Simulation summary

At the WC level, V₂MoAl (No. 131) shows a density of states within about 0.2 eV of the Fermi level of 1.469 states/eV per atom.